Relaxed structures from a DFT study of interstitial Mo at the 90° Shockley partial in Si (Fd-3m)

They can include metastable forms and reference structures, such as a clean host or a free molecule. Learned potentials proposed many of the starting structures, and made any amorphous part.

The defect in the dipole's cell (MoSi576, charge -2, net moment 0.1 μB), relaxed in r2SCAN:
577
Lattice="18.8433 -18.9121 -0.0004 21.0148 18.9121 -0.0003 0 0 15.3992" pbc="T T T"
Si 16.44 -13 0.039
Si 23.078 -12.989 0.042
Si 18.657 -12.208 0.035
Si 25.252 -12.154 0.036
Si 11.922 -9.853 0.026
Si 7.479 -6.65 0.045
Si 9.708 -5.784 0.043
Si 30.681 3.414 0.049
Si 30.7 5.817 0.022
Si 32.94 6.658 0.041
Si 26.254 9.067 -0.001
Si 28.493 9.863 0.025
Si 15.174 12.151 0.03
Si 21.756 12.212 0.033
Si 17.345 12.991 0.036
Si 23.97 13.004 0.043
Si 21 -16.151 0.094
Si 16.531 -15.36 0.077
Si 9.702 -3.368 0.064
Si 31.838 -3.039 0.098
Si 5.069 -2.744 0.101
Si 35.331 2.735 0.092
Si 8.645 2.895 0.126
Si 4.334 3.57 0.096
Si 17.247 15.342 0.086
Si 23.873 15.363 0.084
Si 19.42 16.158 0.091
Si 4.734 -0.389 0.246
Si 37.938 -0.398 0.172
Si 2.476 0.403 0.178
Si 35.678 0.387 0.237
Si 9.098 0.617 0.521
Si 31.329 -0.873 0.677
Si 11.364 0.618 1.439
Si 29.042 -0.508 1.62
Si 15.753 -0.403 1.701
Si 24.659 0.421 1.734
Si 26.439 -3.565 1.819
Si 13.153 -3.478 1.827
Si 19.899 -3.546 1.833
Si 28.646 -2.833 1.78
Si 15.45 -2.747 1.823
Si 22.133 -2.733 1.825
Si 22.406 -0.384 1.774
Si 18.013 0.388 1.765
Si 18.293 2.735 1.82
Si 24.957 2.767 1.84
Si 11.776 2.903 1.788
Si 20.523 3.55 1.834
Si 13.992 3.588 1.807
Si 14.054 5.928 1.845
Si 15.281 -9.852 1.925
Si 21.94 -9.842 1.918
Si 28.516 -9.796 1.868
Si 17.513 -9.063 1.915
Si 24.137 -9.029 1.909
Si 30.731 -6.783 1.865
Si 17.553 -6.7 1.876
Si 24.16 -6.683 1.872
Si 13.084 -5.858 1.879
Si 19.784 -5.904 1.87
Si 26.367 -5.908 1.851
Si 27.236 3.535 1.886
Si 20.635 5.907 1.869
Si 27.319 5.9 1.902
Si 16.263 6.689 1.867
Si 22.864 6.707 1.879
Si 9.684 6.798 1.863
Si 16.285 9.032 1.904
Si 22.901 9.068 1.915
Si 11.899 9.811 1.867
Si 18.48 9.846 1.915
Si 25.13 9.858 1.928
Si 17.679 -16.147 2.011
Si 19.879 -15.352 2.01
Si 13.068 -13.04 1.972
Si 19.777 -12.995 1.965
Si 15.298 -12.226 1.959
Si 21.976 -12.197 1.96
Si 10.81 -9.025 1.953
Si 10.828 -6.621 1.956
Si 32.927 -6.024 1.975
Si 6.322 -5.88 1.975
Si 6.251 -3.508 2.012
Si 34.997 -2.777 2.025
Si 8.472 -2.644 2.023
Si 31.918 2.614 1.994
Si 5.434 2.77 2.031
Si 34.148 3.493 2
Si 7.564 3.661 2.038
Si 7.504 5.993 1.967
Si 29.582 6.632 1.955
Si 29.608 9.036 1.95
Si 18.444 12.201 1.956
Si 25.11 12.227 1.962
Si 20.641 13.001 1.964
Si 20.537 15.357 2.008
Si 22.733 16.155 2.016
Si 32.885 -3.703 2.052
Si 1.406 -0.398 2.098
Si 39.009 0.405 2.092
Si 34.618 -0.432 2.184
Si 5.804 0.423 2.192
Si 8.085 -0.307 2.38
Si 32.316 0.261 2.402
Si 12.386 -0.307 3.432
Si 27.978 0.344 3.548
Si 25.711 -0.386 3.648
Si 14.68 0.399 3.605
Si 29.632 -3.724 3.729
Si 25.414 -2.734 3.738
Si 12.031 -2.649 3.743
Si 19.089 -0.406 3.697
Si 21.333 0.41 3.706
Si 15.003 2.743 3.725
Si 17.227 3.527 3.748
Si 10.772 3.753 3.737
Si 18.629 -9.846 3.846
Si 25.22 -9.82 3.838
Si 14.161 -9.053 3.846
Si 20.844 -9.049 3.838
Si 27.417 -9.044 3.795
Si 14.196 -6.673 3.808
Si 20.876 -6.692 3.8
Si 27.419 -6.722 3.779
Si 29.635 -6.034 3.774
Si 16.448 -5.907 3.796
Si 23.089 -5.883 3.793
Si 16.553 -3.546 3.754
Si 23.195 -3.528 3.756
Si 18.813 -2.755 3.755
Si 28.37 2.678 3.778
Si 21.603 2.76 3.759
Si 23.854 3.559 3.766
Si 17.331 5.881 3.785
Si 23.966 5.92 3.802
Si 10.777 6.059 3.776
Si 12.997 6.736 3.775
Si 19.542 6.694 3.798
Si 26.212 6.706 3.826
Si 12.999 9.057 3.794
Si 19.576 9.052 3.834
Si 15.204 9.809 3.838
Si 21.788 9.853 3.845
Si 21.001 -16.151 3.942
Si 16.538 -15.355 3.928
Si 16.443 -12.996 3.89
Si 23.078 -12.989 3.891
Si 18.66 -12.206 3.884
Si 25.251 -12.155 3.885
Si 11.924 -9.854 3.876
Si 7.479 -6.649 3.895
Si 9.708 -5.783 3.893
Si 9.702 -3.367 3.914
Si 5.071 -2.743 3.948
Si 35.339 2.744 3.941
Si 30.707 3.368 3.893
Si 4.335 3.57 3.945
Si 30.711 5.789 3.882
Si 32.937 6.658 3.892
Si 26.251 9.079 3.855
Si 28.493 9.864 3.876
Si 15.179 12.138 3.89
Si 21.758 12.212 3.882
Si 17.345 12.991 3.889
Si 23.972 13.005 3.892
Si 17.25 15.344 3.942
Si 23.876 15.364 3.931
Si 19.424 16.156 3.942
Si 31.772 -2.894 3.959
Si 37.942 -0.4 4.023
Si 2.484 0.405 4.024
Si 8.644 2.894 3.976
Si 4.739 -0.388 4.094
Si 35.681 0.388 4.084
Si 31.311 -0.621 4.384
Si 9.096 0.615 4.37
Si 11.363 0.619 5.288
Si 29.054 -0.6 5.353
Si 28.643 -2.89 5.649
Si 15.759 -0.403 5.555
Si 22.402 -0.382 5.632
Si 18.017 0.384 5.619
Si 24.651 0.418 5.589
Si 11.776 2.903 5.637
Si 28.516 -9.795 5.718
Si 30.73 -6.779 5.711
Si 17.554 -6.696 5.727
Si 24.159 -6.687 5.722
Si 13.085 -5.856 5.728
Si 19.785 -5.901 5.722
Si 26.365 -5.915 5.702
Si 26.427 -3.575 5.67
Si 13.155 -3.477 5.676
Si 19.898 -3.544 5.686
Si 15.455 -2.746 5.675
Si 22.13 -2.731 5.68
Si 18.29 2.733 5.672
Si 24.961 2.763 5.683
Si 20.519 3.548 5.687
Si 27.253 3.507 5.699
Si 13.991 3.59 5.657
Si 14.052 5.93 5.697
Si 20.633 5.906 5.72
Si 27.328 5.883 5.74
Si 16.265 6.682 5.715
Si 22.861 6.707 5.731
Si 9.684 6.799 5.713
Si 11.899 9.814 5.716
Si 13.082 -13.024 5.822
Si 19.78 -12.993 5.816
Si 15.308 -12.214 5.81
Si 21.978 -12.196 5.81
Si 15.286 -9.844 5.775
Si 21.941 -9.842 5.768
Si 17.518 -9.058 5.766
Si 10.812 -9.023 5.802
Si 24.137 -9.032 5.759
Si 10.829 -6.62 5.806
Si 32.918 -5.995 5.806
Si 6.321 -5.877 5.824
Si 31.945 2.649 5.85
Si 7.503 5.993 5.817
Si 29.589 6.634 5.796
Si 16.29 9.02 5.753
Si 29.608 9.038 5.799
Si 22.9 9.069 5.767
Si 18.481 9.844 5.764
Si 25.127 9.866 5.781
Si 18.449 12.198 5.804
Si 25.108 12.232 5.814
Si 20.644 13.001 5.813
Si 17.686 -16.144 5.86
Si 19.884 -15.349 5.859
Si 32.859 -3.663 5.865
Si 6.25 -3.505 5.862
Si 34.987 -2.766 5.871
Si 8.471 -2.643 5.874
Si 1.417 -0.398 5.941
Si 39.028 0.409 5.931
Si 5.432 2.77 5.882
Si 34.167 3.515 5.855
Si 7.563 3.661 5.888
Si 20.545 15.356 5.855
Si 22.738 16.154 5.864
Si 34.622 -0.418 6.036
Si 5.804 0.423 6.046
Si 8.086 -0.306 6.232
Si 32.338 0.313 6.211
Si 12.384 -0.305 7.283
Si 28.049 0.323 7.345
Si 25.754 -0.385 7.478
Si 14.676 0.396 7.452
Si 27.417 -9.044 7.647
Si 27.42 -6.722 7.632
Si 29.64 -6.045 7.631
Si 16.45 -5.905 7.649
Si 23.094 -5.879 7.644
Si 29.646 -3.74 7.598
Si 16.556 -3.544 7.608
Si 23.202 -3.522 7.608
Si 18.814 -2.755 7.61
Si 25.424 -2.728 7.59
Si 12.032 -2.647 7.593
Si 19.093 -0.405 7.555
Si 21.344 0.411 7.568
Si 14.998 2.741 7.574
Si 28.384 2.672 7.605
Si 21.609 2.761 7.608
Si 17.222 3.525 7.598
Si 23.862 3.558 7.612
Si 10.773 3.754 7.588
Si 17.329 5.879 7.637
Si 10.777 6.06 7.627
Si 12.996 6.742 7.626
Si 19.54 6.694 7.648
Si 12.996 9.066 7.646
Si 16.45 -12.99 7.741
Si 23.077 -12.989 7.743
Si 18.665 -12.202 7.735
Si 25.251 -12.155 7.737
Si 11.926 -9.849 7.726
Si 18.633 -9.842 7.696
Si 25.22 -9.82 7.69
Si 14.163 -9.05 7.696
Si 20.848 -9.046 7.689
Si 14.197 -6.671 7.659
Si 20.881 -6.688 7.651
Si 7.477 -6.645 7.743
Si 9.708 -5.783 7.742
Si 30.716 3.389 7.734
Si 30.71 5.803 7.73
Si 23.969 5.92 7.65
Si 26.216 6.698 7.664
Si 32.942 6.665 7.741
Si 19.575 9.052 7.685
Si 26.253 9.074 7.698
Si 15.205 9.81 7.675
Si 21.787 9.854 7.695
Si 28.491 9.872 7.72
Si 15.18 12.137 7.712
Si 21.757 12.213 7.734
Si 17.347 12.99 7.732
Si 23.97 13.008 7.744
Si 20.996 -16.151 7.796
Si 16.549 -15.35 7.78
Si 9.701 -3.367 7.763
Si 31.784 -2.9 7.8
Si 5.071 -2.743 7.8
Si 35.355 2.755 7.791
Si 8.644 2.896 7.826
Si 4.331 3.57 7.798
Si 17.255 15.343 7.777
Si 23.874 15.366 7.784
Si 19.428 16.157 7.783
Si 4.734 -0.388 7.946
Si 37.97 -0.395 7.86
Si 2.477 0.404 7.878
Si 35.728 0.403 7.911
Si 31.326 -0.62 8.167
Si 9.095 0.617 8.222
Si 11.361 0.618 9.14
Si 29.087 -0.579 9.205
Si 15.751 -0.403 9.402
Si 24.712 0.411 9.443
Si 26.444 -3.563 9.523
Si 13.152 -3.477 9.527
Si 19.908 -3.541 9.538
Si 28.662 -2.869 9.504
Si 15.449 -2.747 9.524
Si 22.145 -2.727 9.535
Si 22.442 -0.38 9.482
Si 18.01 0.388 9.468
Si 18.288 2.736 9.521
Si 24.968 2.76 9.527
Si 11.775 2.903 9.487
Si 27.257 3.505 9.529
Si 13.991 3.589 9.507
Si 20.516 3.551 9.532
Si 14.052 5.929 9.545
Si 15.289 -9.841 9.626
Si 21.943 -9.84 9.619
Si 28.516 -9.794 9.57
Si 17.52 -9.056 9.617
Si 24.139 -9.028 9.61
Si 30.729 -6.768 9.575
Si 17.558 -6.694 9.579
Si 24.165 -6.681 9.573
Si 32.933 -6.025 9.637
Si 13.084 -5.856 9.579
Si 19.791 -5.899 9.573
Si 26.371 -5.906 9.554
Si 20.633 5.908 9.569
Si 27.329 5.881 9.579
Si 16.263 6.687 9.565
Si 22.862 6.709 9.578
Si 29.582 6.652 9.636
Si 9.684 6.8 9.564
Si 16.286 9.029 9.599
Si 29.604 9.049 9.644
Si 22.9 9.07 9.615
Si 11.897 9.822 9.573
Si 18.48 9.846 9.613
Si 25.129 9.86 9.627
Si 17.676 -16.145 9.72
Si 19.877 -15.35 9.715
Si 13.085 -13.018 9.67
Si 19.779 -12.994 9.668
Si 15.311 -12.212 9.66
Si 21.978 -12.195 9.662
Si 10.81 -9.023 9.652
Si 10.828 -6.619 9.656
Si 6.322 -5.878 9.675
Si 32.896 -3.709 9.675
Si 6.25 -3.506 9.713
Si 35.004 -2.772 9.706
Si 8.471 -2.644 9.724
Si 31.952 2.661 9.676
Si 5.433 2.77 9.732
Si 34.17 3.522 9.703
Si 7.564 3.662 9.739
Si 7.504 5.994 9.668
Si 18.445 12.2 9.653
Si 25.109 12.229 9.663
Si 20.641 13.003 9.663
Si 20.538 15.359 9.705
Si 22.734 16.156 9.716
Si 1.408 -0.397 9.8
Si 34.673 -0.418 9.842
Si 39.013 0.408 9.794
Si 32.424 0.327 9.934
Si 5.802 0.422 9.894
Si 8.083 -0.307 10.081
Si 12.383 -0.307 11.131
Si 25.823 -0.377 11.348
Si 28.143 0.336 11.261
Si 14.677 0.4 11.304
Si 25.45 -2.716 11.449
Si 12.03 -2.649 11.443
Si 19.093 -0.408 11.396
Si 21.34 0.41 11.398
Si 15.003 2.743 11.424
Si 28.377 2.689 11.439
Si 17.225 3.53 11.449
Si 23.852 3.558 11.449
Si 10.773 3.754 11.438
Si 18.632 -9.844 11.547
Si 25.224 -9.815 11.54
Si 14.162 -9.051 11.546
Si 20.848 -9.045 11.539
Si 27.421 -9.037 11.497
Si 14.197 -6.672 11.508
Si 20.886 -6.686 11.503
Si 27.426 -6.714 11.483
Si 29.635 -6.005 11.491
Si 16.448 -5.906 11.497
Si 23.102 -5.873 11.495
Si 29.654 -3.687 11.471
Si 16.552 -3.545 11.454
Si 23.222 -3.516 11.462
Si 18.811 -2.754 11.456
Si 21.603 2.76 11.45
Si 30.689 3.418 11.538
Si 17.329 5.886 11.487
Si 23.967 5.918 11.496
Si 10.778 6.059 11.476
Si 12.997 6.738 11.475
Si 19.542 6.696 11.498
Si 26.216 6.692 11.508
Si 12.998 9.06 11.495
Si 19.574 9.054 11.534
Si 26.253 9.069 11.547
Si 15.204 9.812 11.528
Si 21.787 9.854 11.545
Si 21.001 -16.15 11.645
Si 16.523 -15.358 11.639
Si 16.443 -12.998 11.592
Si 23.079 -12.987 11.593
Si 18.66 -12.205 11.587
Si 25.253 -12.151 11.587
Si 11.926 -9.851 11.576
Si 7.477 -6.649 11.595
Si 9.707 -5.784 11.593
Si 9.701 -3.368 11.614
Si 31.836 -2.957 11.594
Si 4.335 3.571 11.647
Si 30.706 5.82 11.558
Si 32.939 6.664 11.588
Si 28.491 9.867 11.573
Si 15.179 12.141 11.567
Si 21.756 12.214 11.583
Si 17.345 12.992 11.583
Si 23.97 13.005 11.593
Si 17.25 15.345 11.63
Si 23.873 15.364 11.634
Si 19.423 16.16 11.637
Si 5.069 -2.744 11.65
Si 37.938 -0.395 11.724
Si 2.479 0.405 11.731
Si 35.318 2.742 11.657
Si 8.645 2.894 11.676
Si 31.469 -0.679 11.817
Si 4.736 -0.389 11.797
Si 35.675 0.39 11.785
Si 9.097 0.615 12.069
Si 11.363 0.619 12.988
Si 29.419 -0.392 13.098
Si 15.757 -0.402 13.252
Si 22.413 -0.382 13.32
Si 18.015 0.386 13.313
Si 24.671 0.419 13.251
Si 11.777 2.904 13.337
Si 28.517 -9.796 13.418
Si 30.729 -6.775 13.415
Si 17.552 -6.701 13.427
Si 24.186 -6.66 13.422
Si 13.084 -5.857 13.428
Si 19.784 -5.904 13.421
Si 26.399 -5.868 13.403
Si 13.153 -3.477 13.375
Si 19.898 -3.545 13.383
Si 26.526 -3.513 13.369
Si 15.452 -2.745 13.374
Si 22.13 -2.73 13.373
Si 28.739 -2.701 13.376
Si 31.843 2.604 13.449
Si 18.292 2.734 13.371
Si 24.947 2.764 13.367
Si 20.524 3.548 13.383
Si 27.227 3.5 13.36
Si 13.993 3.59 13.357
Si 14.054 5.929 13.395
Si 20.635 5.907 13.418
Si 27.32 5.875 13.429
Si 16.263 6.691 13.416
Si 22.864 6.706 13.427
Si 9.684 6.799 13.413
Si 11.899 9.817 13.417
Si 13.059 -13.053 13.522
Si 19.781 -12.991 13.517
Si 15.291 -12.232 13.509
Si 21.981 -12.189 13.511
Si 15.278 -9.856 13.475
Si 21.95 -9.832 13.468
Si 17.511 -9.065 13.466
Si 10.809 -9.025 13.501
Si 24.149 -9.012 13.459
Si 10.827 -6.621 13.506
Si 32.928 -6.019 13.497
Si 6.321 -5.88 13.526
Si 32.896 -3.698 13.524
Si 7.505 5.993 13.517
Si 29.578 6.633 13.479
Si 16.285 9.034 13.453
Si 29.605 9.038 13.497
Si 22.9 9.068 13.465
Si 18.48 9.847 13.464
Si 25.13 9.857 13.477
Si 18.444 12.201 13.504
Si 25.109 12.226 13.512
Si 20.64 13.003 13.514
Si 17.682 -16.145 13.563
Si 19.882 -15.348 13.561
Si 6.249 -3.508 13.563
Si 35.003 -2.766 13.566
Si 8.47 -2.645 13.574
Si 1.405 -0.398 13.647
Si 39.01 0.407 13.642
Si 5.434 2.77 13.582
Si 34.097 3.471 13.577
Si 7.565 3.661 13.587
Si 20.536 15.358 13.557
Si 22.732 16.154 13.566
Si 34.6 -0.422 13.741
Si 32.306 0.266 13.726
Si 5.805 0.422 13.746
Si 8.087 -0.307 13.931
Si 12.387 -0.306 14.983
Mo 30.275 0.964 15.087
Si 19.089 -0.407 15.246
Si 25.685 -0.416 15.171
Si 14.678 0.396 15.152
Si 27.89 0.399 15.201
Si 27.418 -9.044 15.345
Si 20.878 -6.693 15.348
Si 27.42 -6.722 15.329
Si 29.633 -6.035 15.332
Si 16.447 -5.907 15.347
Si 23.091 -5.885 15.34
Si 29.646 -3.725 15.288
Si 16.553 -3.546 15.305
Si 23.194 -3.532 15.299
Si 18.81 -2.756 15.304
Si 25.421 -2.759 15.277
Si 12.033 -2.647 15.293
Si 21.337 0.412 15.251
Si 15.002 2.742 15.273
Si 21.612 2.76 15.306
Si 28.271 2.751 15.33
Si 17.225 3.528 15.298
Si 23.865 3.558 15.309
Si 10.774 3.754 15.287
Si 17.329 5.884 15.336
Si 23.969 5.919 15.349
Si 10.778 6.06 15.326
Si 12.998 6.738 15.324
Si 19.542 6.695 15.347
Si 12.999 9.06 15.343
Si 18.628 -9.848 15.395
Si 25.221 -9.819 15.388
Si 14.159 -9.056 15.395
Si 20.844 -9.05 15.387
Si 14.194 -6.675 15.357
Si 26.219 6.691 15.364
Si 19.574 9.053 15.384
Si 15.202 9.819 15.384
Si 21.787 9.853 15.395
